Compound  Space group  Case  Method  Remark  Result  experiment
rock-salt ClCu  -  -  GW (G0W0@PBEsol)  -  calculated direct gap E_g,dir 2.912 eV  ClCu (F-43m): band gap 3.4 eV (direct)
HgZnS2  P3m1  -  Stillinger-Weber (force field)  -  elastic stiffness constant C44 22.92 GPa; polycrystalline Poisson's ratio ν (Hill average) 0.354; speed of sound (longitudinal, polycrystalline) 4.498 km/s; transverse sound velocity v_t of the polycrystalline aggregate 2.139 km/s; Debye temperature from elastic constants 254.5 K  -
AsPSnZn  R3m, rhombohedral  -  DFT (PBE)  -  mean atomic volume 24.8 Å3/atom  -
delafossite CuRhO2  R-3m  -  r2SCAN meta-GGA  -  harmonic mean of the directional hole effective masses 2.171 m₀  -
α-quartz SiO2  P3221  at 5 GPa  PET-OMAD-S+D3(BJ) (machine-learned potential)  -  enthalpy relative to the P6222 phase -75.14 meV atom⁻¹  -
GeSn  Imm2, orthorhombic  +2.4% [010] uniaxial strain  r2SCAN meta-GGA  -  largest Sn–ligand distance in the first coordination shell 2.790 angstrom; average strain perpendicular to the loading direction -0.557 %  -
GaInSe2  P63mc, hexagonal  under biaxial strain of -0.5% in the (0001) plane  HSE06@PBE  -  calculated direct gap E_g,dir 1.200 eV  -
AlAs2Cl2Nb  -  atomically thin sheet  DFT (PBEsol)  doubtful  CBM depth below vacuum 4.86 eV  -